[HSE06+D3(BJ)] NS2O (space group P-1), pressurized to 6 GPa: theoretical min. direct gap = 3.007 eV